compound  symmetry  system  functional  remark  result
KMg2BO3Br2  R32, No. 155  -  SevenNet-0 (machine-learned potential)  -  elastic constant C44 4.76 GPa; highest Gamma-point phonon wavenumber of the calculated cell 1215 cm⁻¹; Poisson's ratio νH in the Hill approximation 0.297; longitudinal sound speed in the polycrystalline material 3.949 km/s; transverse wave speed cT in a polycrystalline solid 2.123 km/s; Debye temperature derived from elastic moduli 245.0 K
Co5Pd  P-3m1  -  DFT-HSE06  doubtful: the run may have ended in a false, metastable or unconverged electronic or spin state  lowest q = 0 optical phonon frequency ν_opt (minus sign if imaginary) -217.4 cm⁻¹
Al3InNPAs2  Amm2, No. 38  -  DFT-r2SCAN  -  mean atomic volume 19.7 A^3/atom
A15 V3Ge  Pm-3n  -1.5% uniaxial strain along [001], other dimensions held  DFT-PBEsol  -  density of states within about 0.2 eV of the Fermi energy 1.493 states/eV per atom; elastic strain energy 1.532 meV/atom; uniaxial stress (tension positive) -3.829 GPa
ordered In0.25Ga0.5Al0.25Sb  Pmm2, No. 25  -  PET-MAD-S 1.6 (machine-learned potential)  -  Voigt–Reuss–Hill shear modulus 25.26 GPa; Young's modulus E in the Hill approximation 64.27 GPa; Poisson's ratio νH in the Hill approximation 0.273; empirical Vickers hardness estimate 3.814 GPa; longitudinal sound speed in the polycrystalline material 3.932 km/s; transverse wave speed cT in a polycrystalline solid 2.199 km/s
ordered In0.6Ga0.4P0.4Sb0.6  C2, No. 5  biaxial ε∥ = +1.6%, (010) plane  MACE-MPA-0 (machine-learned potential)  -  elastic strain energy 2.789 meV/atom; avg. in-plane stress (+ = tension) 0.945 GPa
YAuCu  I4mm  -  r²SCAN+SOC  -  formation energy -0.56 eV per atom
nickel selenide  R-3m, No. 166  lattice fixed to that of NiTe  PBEsol+DMFT  -  calculated electronic band gap 0.00 eV